Calculated properties

Compound	Case	Functional	Remark	Result
Mo(321) with adsorbed SiOH	-	RPBE//rev-vdW-DF2	the same calculation in rev-vdW-DF2 missed its lab check	formation energy (against H2O(g), SiH4(g) and H2(g)) -1.97 eV
Ga on As's site near the interface of pseudomorphic Al0.25Ga0.75As on GaAs(001)	4.9 Å into the Al0.25Ga0.75As from interface 1, at a site bonded to 1 Al + 3 Ga, Fermi level at the VBM of GaAs, against α-Ga and grey As	HISS	one site in one model; a hybrid's energy for a metal is a doubtful reference; not checked against measurements	formation energy (charge +1) 3.07 eV; formation energy (charge 0) 3.11 eV; formation energy (charge -1) 3.66 eV; formation energy (charge -2) 4.57 eV
F_O defect in melt-quenched amorphous InGaZnO4 (quench rate: 270 K/ps)	mean over sites, EF = E_CBM, vs. ½F2 and ½O2	HISS	a learned potential made the glass; not checked against measurements; some of its traps are shallow in r2SCAN, and may ionise in a larger cell	formation energy (charge -1) 0.32 eV
Ru(10-11) with adsorbed CCC(C)O	-	RPBE//rev-vdW-DF2	the same calculation in rev-vdW-DF2 missed its lab check	formation energy (against CH4(g), H2O(g) and H2(g)) 6.50 eV
F interstitial in amorphous Ga-Zn-O (Ga:Zn = 1:5)	fluoride site at q = -1, F–Zn bond lengths 2.02, 2.04 and 2.37 Å, EF at the CBM, referenced to ½F2	DD-PBE0	a learned potential made the glass; not checked against measurements; one site in one model; includes a lasting rearrangement of the glass	formation energy (charge -1) -3.98 eV
Si vacancy near the SiO2/Si(111) interface	0.9 Å into the Si from interface 1, at a site bonded to 1 O + 3 Si, Fermi level at the VBM of Si, against Si	r2SCAN meta-GGA	one site in one model; not checked against measurements	formation energy (charge -1) 4.00 eV
Ni(cyclo[CCHCHCHCH])(CH2CHCH2) adsorbed on Si-terminated NiSi2(111)	-	RPBE//rev-vdW-DF2	the same calculation in rev-vdW-DF2 missed its lab check	formation energy (against Ni(s), CH4(g) and H2(g)) 10.13 eV
CoI adsorbed on the Co/Si termination of CoSi(100)	-	optB88-vdW//rev-vdW-DF2	the same calculation in rev-vdW-DF2 missed its lab check	formation energy (against Co(s), HI(g) and H2(g)) -1.29 eV
SiSiSi adsorbed on Ir(111)	-	RPBE//rev-vdW-DF2	the same calculation in rev-vdW-DF2 missed its lab check; an adsorbate's atoms are at most weakly bonded to each other; some starts fell apart, so it may be short-lived	formation energy (against SiH4(g) and H2(g)) -3.37 eV
near-interfacial V_O in an amorphous Al2O3/SiO2 bilayer, both layers amorphous	layer: amorphous Al2O3, distance from interface 1: 0.6 Å, bonded atoms: 1 Al + 1 Si, Fermi level: VBM of a-Al2O3, reference: O2 molecules	HISS	one site in one model; a lower structure may be missing; not checked against measurements	formation energy (charge +2) -1.02 eV
Ru(tmm)(CO)2 adsorbed on Ru/Si-terminated CsCl-type RuSi(110)	tmm: trimethylenemethane	optB88-vdW//rev-vdW-DF2	the same calculation in rev-vdW-DF2 missed its lab check	formation energy (against Ru(s), CH4(g), H2O(g) and H2(g)) 6.24 eV
CHCHCHCHCH adsorbed on the Al/Rh termination of RhAl(110)	-	optB88-vdW//rev-vdW-DF2	the same calculation in rev-vdW-DF2 missed its lab check	formation energy (against CH4(g) and H2(g)) 5.88 eV
SiClF adsorbed on Si-terminated CoSi2(111)	-	r2SCAN+rVV10//rev-vdW-DF2	the same calculation in rev-vdW-DF2 missed its lab check	formation energy (against HF(g), SiH4(g), HCl(g) and H2(g)) -3.03 eV
atomic hydrogen adsorbed on rhodium (111)	-	RPBE//rev-vdW-DF2	the same calculation in rev-vdW-DF2 missed its lab check	formation energy (against H2(g)) -0.37 eV
Ti(N(CH3)2)2Cp adsorbed on Si-terminated TiSi(210) (axes b < c < a)	-	optB88-vdW//rev-vdW-DF2	the same calculation in rev-vdW-DF2 missed its lab check	formation energy (against Ti(s), CH4(g), NH3(g) and H2(g)) 5.41 eV
F interstitial in amorphous In-Ga-O (In:Ga = 1:1)	fluoride site at q = -1, bond lengths F–Ga 1.82 Å and F–In 2.42 Å, EF at the CBM, referenced to ½F2	HSE06 hybrid DFT	a learned potential made the glass; not checked against measurements; one site in one model; includes a lasting rearrangement of the glass	formation energy (charge -1) -3.03 eV